Calculated properties

Calculations on strontium nickel oxide (SrNi4O8) (space group R-3m) (start: r²SCAN+U) with DFT (r2SCAN+U) yield a Hubbard-corrected r2SCAN band gap underlying one-shot GW of 0.57 eV.